Calculated properties

[PBEsol ΔSCF on r2SCAN+rVV10 geometries] C-type (bixbyite) In2O3(111) without adsorbates, F atom (bonded to 2 In of the surface) of reacted XeF2 (split into FXe (on O) and F (on In)), surface concentration Γ = 0.56 nm⁻² (remark: not checked against measurements; other products may be lower): ΔBE(F 1s) vs. F bonded to Xe in XeF2(g) = -2.85 eV
[r2SCAN ΔSCF on r2SCAN+rVV10 geometries] (2×1)-reconstructed Si(100) surface with each dimer atom capped by one F, F atom (bonded to Si of the surface; one of 2 alike) of reacted SF6 (split into F4S (with no bond to the surface) and 2 × F (on Si)), surface concentration Γ = 0.85 nm⁻² (remark: not checked against measurements; other products may be lower): ΔBE(F 1s) vs. F bonded to S in SF6(g) = -2.68 eV, F 1s binding-energy shift excluding final-state relaxation, relative to F bound to S in gaseous SF6 = -0.47 eV, final-state effect on the F 1s core-electron binding energy shift from F bonded to S in gaseous SF6 = -2.21 eV